Relaxed structures from a DFT study of C on P's site at the P core of the 90° Shockley partial in InP (F-43m)

They can include metastable forms and reference structures, such as a clean host or a free molecule. Learned potentials proposed many of the starting structures, and made any amorphous part.

The defect in the dipole's cell (CIn288P287, charge +1, net moment 2 μB), relaxed in r2SCAN:
576
Lattice="20.4103 -20.5032 0.021 22.9027 20.5032 -0.0398 0 0 16.707" pbc="T T T"
P 11.42 -10.682 0.02
P 21.143 -7.262 0.006
In 8.953 -6.399 0.014
In 23.556 -6.396 0.002
In 30.717 -6.403 0.01
P 8.86 -3.834 0.012
P 16.48 -3.84 -0.002
P 23.722 -3.838 -0.006
In 18.933 -2.989 0.005
P 3.573 -0.445 0.021
P 19.324 -0.448 0.005
In 8.174 0.444 0.038
P 36.882 2.932 -0.01
P 22.064 2.984 -0.004
P 15.007 3.114 -0.008
In 17.389 3.911 0.002
In 24.489 3.854 -0.01
P 31.885 6.343 0.036
P 24.597 6.411 -0.004
P 17.441 6.45 0.008
In 27.021 7.249 0.001
In 34.307 7.234 -0.01
In 19.837 7.285 -0.001
P 19.842 9.834 0.004
P 27.053 9.814 -0.006
In 15.039 10.645 0.031
In 22.238 10.691 -0.01
In 29.472 10.664 0.005
P 22.183 13.249 -0.019
P 29.441 13.232 -0.018
In 17.385 14.034 -0.01
In 24.587 14.095 -0.025
In 31.865 3.759 0.105
P 15.002 13.186 0.084
In 14.553 0.605 0.203
In 33.163 -3.114 0.261
P 33.928 -0.633 0.89
In 12.047 0.639 1.43
P 36.002 -0.634 1.733
P 12.75 -3.717 1.947
In 12.673 -6.309 2.038
P 30.044 -0.504 2.004
In 25.386 0.434 1.991
In 40.857 0.443 2.027
P 11.435 3.068 2.008
In 6.755 3.905 2.033
In 13.798 3.984 2.043
In 9.064 7.312 2.036
P 20.831 16.643 2.046
In 23.219 17.505 2.041
P 22.865 20.057 2.027
P 17.632 -17.51 2.083
In 20.039 -16.649 2.087
P 19.917 -14.096 2.089
P 27.09 -14.059 2.076
In 15.03 -13.273 2.096
In 22.319 -13.237 2.088
P 15.039 -10.69 2.092
P 22.289 -10.683 2.089
P 29.448 -10.661 2.082
In 31.86 -9.874 2.088
In 10.216 -9.787 2.113
In 17.466 -9.827 2.095
In 24.688 -9.816 2.089
P 17.52 -7.258 2.101
P 24.725 -7.265 2.089
P 31.838 -7.343 2.092
P 10.236 -7.195 2.099
In 19.951 -6.407 2.096
In 27.129 -6.418 2.081
P 27.232 -3.864 2.079
P 5.218 -3.834 2.099
P 20.11 -3.845 2.1
In 29.634 -3.05 2.066
In 36.502 -3.147 2.091
In 7.64 -2.962 2.132
In 22.545 -2.975 2.078
In 15.285 -2.94 2.071
P 15.853 -0.438 2.15
P 22.935 -0.431 2.063
In 4.759 0.435 2.112
In 18.249 0.429 2.13
P 4.401 2.978 2.07
P 18.498 2.982 2.093
P 25.707 2.983 2.065
In 35.541 3.708 2.076
In 28.17 3.8 2.069
In 20.9 3.851 2.091
P 35.51 6.309 2.067
P 21.002 6.408 2.09
P 28.244 6.373 2.081
P 13.839 6.509 2.079
In 30.678 7.218 2.129
In 16.252 7.282 2.096
In 23.406 7.272 2.087
P 16.244 9.821 2.114
P 23.435 9.832 2.082
P 30.707 9.805 2.093
In 18.636 10.671 2.092
In 25.847 10.681 2.081
P 18.584 13.221 2.088
P 25.809 13.247 2.068
In 20.969 14.086 2.072
In 28.224 14.103 2.072
In 34.222 -6.534 2.221
P 7.224 -0.41 2.22
P 33.035 2.872 2.246
P 34.153 -3.999 2.396
In 32.351 0.398 2.642
P 12.181 -0.399 3.852
P 39.573 -0.438 4.046
In 28.833 0.408 4.046
In 37.08 0.419 3.981
In 11.607 -2.908 4.095
P 26.439 -0.443 4.136
In 1.137 0.433 4.144
P 14.903 2.996 4.126
P 36.854 2.965 4.145
P 7.921 3.127 4.149
In 39.291 3.834 4.125
In 10.306 3.984 4.101
P 10.263 6.509 4.126
P 24.435 16.641 4.135
In 19.632 17.523 4.127
P 21.235 -17.521 4.176
In 23.624 -16.649 4.177
P 16.28 -14.108 4.177
P 23.509 -14.101 4.178
In 18.698 -13.248 4.177
In 25.898 -13.236 4.175
P 11.424 -10.692 4.193
P 18.68 -10.688 4.178
P 25.858 -10.692 4.178
In 28.252 -9.852 4.175
In 13.836 -9.779 4.173
In 21.094 -9.83 4.178
P 21.145 -7.272 4.179
P 28.248 -7.318 4.18
P 13.865 -7.189 4.154
In 30.661 -6.575 4.19
In 16.318 -6.372 4.187
In 23.554 -6.404 4.177
In 9.025 -6.283 4.19
P 30.626 -4.057 4.177
P 37.697 -3.901 4.197
P 16.441 -3.805 4.198
P 23.695 -3.849 4.174
P 9.054 -3.668 4.188
In 3.935 -3.009 4.177
In 18.919 -2.973 4.187
In 26.106 -2.99 4.17
P 3.55 -0.46 4.161
P 19.345 -0.437 4.245
In 14.64 0.436 4.206
In 21.787 0.43 4.184
P 29.358 2.932 4.187
P 22.085 2.981 4.171
In 17.311 3.84 4.171
In 24.509 3.845 4.16
P 31.881 6.337 4.241
P 17.402 6.395 4.185
P 24.615 6.409 4.167
In 34.31 7.22 4.162
In 12.663 7.32 4.174
In 19.803 7.253 4.176
In 27.039 7.256 4.169
P 12.64 9.85 4.178
P 19.824 9.808 4.177
P 27.079 9.831 4.164
In 15.053 10.628 4.213
In 22.221 10.673 4.17
In 29.499 10.706 4.173
P 22.173 13.232 4.16
P 29.504 13.293 4.155
In 17.392 14.048 4.185
In 24.574 14.083 4.153
In 8.263 0.621 4.319
In 31.852 3.753 4.332
P 15.026 13.162 4.264
In 32.92 -3.13 4.482
P 32.253 -0.64 5.128
In 10.967 0.636 5.803
P 30.179 -0.639 5.962
P 36.126 -0.504 6.131
In 40.818 0.43 6.14
P 4.398 2.988 6.245
P 11.427 3.095 6.197
In 13.845 3.897 6.24
In 9.068 7.309 6.226
P 25.804 13.235 6.239
In 20.969 14.091 6.245
In 28.218 14.087 6.237
P 20.828 16.651 6.222
In 23.216 17.514 6.221
P 22.857 20.067 6.183
P 17.607 -17.519 6.258
In 20.021 -16.66 6.263
P 19.906 -14.104 6.269
P 27.091 -14.057 6.273
In 15.072 -13.229 6.267
In 22.311 -13.245 6.27
P 15.056 -10.659 6.258
P 22.281 -10.691 6.27
P 29.451 -10.66 6.266
In 31.856 -9.852 6.296
In 10.217 -9.791 6.28
In 17.483 -9.817 6.266
In 24.68 -9.825 6.267
P 17.534 -7.255 6.262
P 24.713 -7.275 6.27
P 31.84 -7.32 6.304
P 10.233 -7.198 6.277
In 19.962 -6.405 6.268
In 27.118 -6.445 6.28
In 12.67 -6.316 6.262
P 5.208 -3.853 6.256
P 27.197 -3.895 6.274
P 20.12 -3.849 6.268
P 12.738 -3.72 6.263
In 29.597 -3.135 6.29
In 36.498 -3.052 6.274
In 7.627 -2.974 6.256
In 22.556 -2.983 6.277
In 15.25 -2.918 6.3
P 7.064 -0.452 6.297
P 22.942 -0.44 6.275
In 4.661 0.44 6.253
In 18.098 0.435 6.309
In 25.36 0.446 6.261
P 18.477 2.977 6.26
P 25.689 2.992 6.261
In 20.891 3.839 6.253
In 28.138 3.824 6.259
In 35.638 3.831 6.277
In 6.76 3.907 6.267
P 13.828 6.444 6.255
P 20.997 6.399 6.26
P 28.235 6.391 6.267
P 35.56 6.394 6.252
In 30.664 7.244 6.307
In 16.235 7.26 6.276
In 23.405 7.261 6.253
P 16.238 9.803 6.301
P 23.433 9.823 6.254
P 30.701 9.822 6.268
In 18.633 10.653 6.267
In 25.846 10.67 6.25
P 18.591 13.203 6.265
In 34.234 -6.522 6.368
P 15.615 -0.371 6.409
P 33.221 2.929 6.432
P 34.182 -3.982 6.483
In 33.841 0.448 6.83
P 10.536 -0.468 8.071
In 29.154 0.381 8.243
In 37.36 0.396 8.166
P 21.233 -17.523 8.35
P 13.892 -7.23 8.331
P 16.479 -3.84 8.349
In 11.282 -2.949 8.265
P 39.753 -0.456 8.274
P 26.646 -0.438 8.275
In 1.128 0.427 8.332
In 21.746 0.437 8.339
P 29.397 2.938 8.326
P 36.883 2.931 8.346
P 7.943 3.001 8.329
P 22.063 2.985 8.348
P 15.005 3.113 8.346
In 39.293 3.848 8.321
In 24.488 3.855 8.345
In 10.286 3.955 8.301
P 24.596 6.412 8.349
P 10.256 6.483 8.311
In 34.306 7.234 8.345
In 12.658 7.302 8.343
P 27.052 9.814 8.345
In 22.238 10.691 8.343
P 22.183 13.25 8.335
P 29.44 13.232 8.335
In 17.387 14.031 8.349
In 24.587 14.096 8.328
P 24.458 16.657 8.308
In 19.626 17.489 8.321
In 23.622 -16.651 8.356
P 16.284 -14.094 8.36
P 23.52 -14.097 8.356
In 18.702 -13.238 8.36
In 25.9 -13.195 8.352
P 11.42 -10.682 8.374
P 18.68 -10.677 8.359
P 25.881 -10.652 8.355
In 13.842 -9.807 8.353
In 21.096 -9.82 8.36
In 28.28 -9.793 8.354
P 21.145 -7.261 8.361
P 28.31 -7.249 8.369
In 8.952 -6.399 8.367
In 16.336 -6.399 8.353
In 23.559 -6.395 8.363
In 30.719 -6.408 8.393
P 37.679 -3.926 8.359
P 8.86 -3.835 8.365
P 23.732 -3.837 8.368
P 30.752 -3.85 8.449
In 3.964 -2.995 8.351
In 18.932 -2.988 8.355
In 26.162 -2.972 8.389
P 3.575 -0.445 8.375
P 19.324 -0.448 8.358
In 8.176 0.444 8.395
In 17.388 3.911 8.355
P 31.884 6.343 8.391
P 17.441 6.45 8.363
In 27.021 7.249 8.353
In 19.836 7.285 8.351
P 12.635 9.837 8.365
P 19.841 9.834 8.357
In 15.04 10.641 8.389
In 29.472 10.663 8.358
P 15.005 13.181 8.441
In 31.868 3.758 8.472
In 33.167 -3.107 8.648
In 14.552 0.604 8.556
P 33.927 -0.624 9.26
In 12.048 0.641 9.79
P 36.005 -0.636 10.088
P 12.748 -3.719 10.3
P 17.635 -17.51 10.437
In 20.041 -16.648 10.441
P 19.92 -14.095 10.444
P 27.094 -14.053 10.431
In 15.029 -13.273 10.449
In 22.322 -13.235 10.443
P 15.038 -10.69 10.446
P 22.294 -10.682 10.444
P 29.451 -10.652 10.439
In 17.465 -9.827 10.449
In 24.693 -9.815 10.448
P 24.727 -7.266 10.446
In 19.948 -6.406 10.449
In 12.672 -6.311 10.391
In 22.532 -2.974 10.437
In 15.283 -2.941 10.421
P 30.072 -0.59 10.393
P 22.932 -0.43 10.416
In 25.385 0.434 10.355
In 40.86 0.444 10.383
P 4.402 2.98 10.423
P 18.498 2.982 10.445
P 25.705 2.984 10.42
P 11.437 3.07 10.363
In 35.539 3.708 10.433
In 28.167 3.805 10.43
In 6.755 3.911 10.387
In 20.899 3.852 10.443
In 13.8 3.981 10.401
P 35.511 6.308 10.42
P 21.001 6.408 10.442
P 28.242 6.377 10.435
P 13.844 6.505 10.442
In 9.067 7.321 10.395
In 23.405 7.273 10.439
P 23.435 9.833 10.435
P 30.706 9.806 10.447
In 18.638 10.669 10.447
In 25.846 10.683 10.433
P 18.585 13.219 10.447
P 25.809 13.248 10.421
In 20.97 14.086 10.427
In 28.224 14.103 10.425
P 20.84 16.643 10.407
In 23.225 17.507 10.397
P 22.868 20.058 10.382
In 10.216 -9.788 10.467
In 31.845 -9.818 10.47
P 17.518 -7.258 10.454
P 31.807 -7.288 10.506
P 10.235 -7.196 10.453
In 27.127 -6.408 10.465
P 27.305 -3.865 10.467
P 5.219 -3.834 10.452
P 20.099 -3.845 10.454
In 36.479 -3.151 10.467
In 7.641 -2.961 10.486
P 15.853 -0.44 10.5
In 4.76 0.436 10.466
In 18.247 0.429 10.481
In 30.677 7.22 10.483
In 16.255 7.283 10.452
P 16.246 9.822 10.472
In 34.206 -6.527 10.566
P 7.223 -0.41 10.575
P 33.038 2.865 10.605
In 29.779 -3.195 10.742
P 34.132 -4.001 10.781
In 32.342 0.391 11.028
P 12.185 -0.4 12.208
In 37.078 0.419 12.332
In 11.607 -2.908 12.45
P 39.573 -0.437 12.399
In 28.841 0.399 12.386
P 21.241 -17.516 12.53
In 23.63 -16.641 12.531
P 16.28 -14.108 12.531
P 23.521 -14.091 12.532
In 18.698 -13.249 12.53
In 25.91 -13.215 12.529
P 11.423 -10.693 12.547
P 18.679 -10.688 12.531
P 25.886 -10.668 12.532
In 13.834 -9.78 12.526
In 21.094 -9.831 12.532
In 28.282 -9.795 12.528
P 21.14 -7.274 12.532
P 28.317 -7.262 12.534
P 13.863 -7.19 12.508
In 16.316 -6.373 12.54
In 23.548 -6.406 12.53
In 9.025 -6.283 12.543
In 30.661 -6.214 12.543
P 23.685 -3.851 12.525
P 9.053 -3.669 12.542
In 3.937 -3.007 12.531
In 18.907 -2.972 12.539
In 26.101 -3.011 12.515
P 3.55 -0.458 12.514
P 26.441 -0.455 12.487
In 1.138 0.437 12.499
In 21.782 0.432 12.536
P 29.356 2.929 12.538
P 14.908 2.991 12.479
P 22.082 2.983 12.524
P 36.856 2.965 12.498
P 7.919 3.129 12.502
In 17.314 3.84 12.524
In 24.506 3.848 12.512
In 39.291 3.834 12.479
In 10.306 3.982 12.456
P 17.406 6.395 12.539
P 24.613 6.412 12.52
P 10.265 6.508 12.48
In 34.309 7.219 12.515
In 12.661 7.33 12.528
In 19.806 7.252 12.53
In 27.036 7.263 12.52
P 19.827 9.807 12.531
P 27.078 9.836 12.517
P 12.64 9.859 12.533
In 22.223 10.673 12.524
In 29.499 10.708 12.526
P 22.174 13.231 12.515
P 29.504 13.294 12.508
In 17.382 14.045 12.539
In 24.575 14.083 12.508
P 24.439 16.642 12.491
In 19.631 17.525 12.481
C 30.671 -4.027 12.563
P 37.701 -3.904 12.553
P 16.433 -3.807 12.55
P 19.341 -0.436 12.597
In 14.644 0.432 12.558
P 31.88 6.337 12.594
In 15.051 10.64 12.567
P 15.015 13.17 12.617
In 8.262 0.623 12.673
In 31.849 3.753 12.683
In 32.687 -3.263 12.814
P 32.233 -0.688 13.481
In 10.963 0.639 14.15
P 30.155 -0.69 14.292
In 29.678 -3.258 14.353
P 36.122 -0.5 14.482
In 40.817 0.43 14.493
P 11.431 3.095 14.549
P 22.856 20.069 14.536
P 17.608 -17.519 14.611
In 20.022 -16.66 14.616
P 19.908 -14.104 14.622
P 27.095 -14.051 14.626
In 15.07 -13.231 14.62
In 22.313 -13.245 14.621
P 15.054 -10.66 14.611
P 22.283 -10.691 14.622
P 29.455 -10.651 14.616
In 10.217 -9.791 14.633
In 17.481 -9.818 14.619
In 24.683 -9.826 14.615
In 31.842 -9.794 14.622
P 17.53 -7.257 14.615
P 24.709 -7.279 14.62
P 31.814 -7.263 14.602
P 10.233 -7.198 14.63
In 19.958 -6.406 14.62
In 27.111 -6.443 14.604
In 12.67 -6.317 14.617
P 5.208 -3.854 14.611
P 20.107 -3.85 14.619
P 27.236 -3.902 14.597
P 12.738 -3.721 14.617
In 36.459 -3.052 14.601
In 7.626 -2.975 14.609
In 22.538 -2.982 14.619
P 7.06 -0.454 14.649
P 22.936 -0.44 14.625
In 4.659 0.441 14.607
In 25.356 0.446 14.599
P 4.4 2.99 14.599
P 18.478 2.977 14.615
P 25.687 2.994 14.611
In 20.892 3.839 14.607
In 28.133 3.834 14.601
In 35.633 3.826 14.628
In 6.76 3.912 14.619
In 13.849 3.895 14.591
P 13.833 6.441 14.6
P 20.999 6.399 14.615
P 28.232 6.399 14.617
P 35.558 6.391 14.605
In 9.071 7.318 14.576
In 16.236 7.264 14.628
In 23.406 7.261 14.607
P 23.434 9.823 14.609
P 30.701 9.824 14.622
In 18.635 10.653 14.62
In 25.846 10.67 14.605
P 18.591 13.202 14.616
P 25.805 13.235 14.594
In 20.968 14.092 14.598
In 28.218 14.086 14.591
P 20.831 16.651 14.573
In 23.218 17.516 14.575
In 34.217 -6.509 14.726
In 15.249 -2.919 14.656
In 18.098 0.435 14.663
In 30.664 7.246 14.659
P 16.24 9.806 14.652
P 34.141 -3.971 14.785
P 15.616 -0.373 14.764
P 33.218 2.919 14.778
In 33.82 0.428 15.153
P 10.534 -0.468 16.417
In 29.141 0.392 16.513
In 37.355 0.397 16.515
In 11.282 -2.949 16.618
P 39.748 -0.456 16.626
P 26.638 -0.436 16.617
P 21.233 -17.523 16.703
In 23.622 -16.652 16.709
P 16.283 -14.094 16.712
P 23.519 -14.098 16.709
In 18.701 -13.238 16.712
In 25.9 -13.195 16.705
P 18.679 -10.677 16.712
P 25.881 -10.652 16.707
In 13.842 -9.807 16.706
In 21.095 -9.821 16.71
In 28.28 -9.793 16.702
P 13.892 -7.23 16.685
P 28.31 -7.25 16.703
In 16.336 -6.399 16.707
P 37.669 -3.924 16.682
P 30.753 -3.844 16.652
In 3.963 -2.995 16.705
In 26.147 -2.969 16.676
In 1.126 0.427 16.686
In 21.746 0.436 16.692
P 29.393 2.946 16.663
P 7.942 3.001 16.68
In 39.292 3.849 16.673
In 10.286 3.954 16.652
P 10.256 6.483 16.66
In 12.658 7.303 16.679
P 12.635 9.837 16.676
P 24.457 16.656 16.662
In 19.618 17.489 16.663
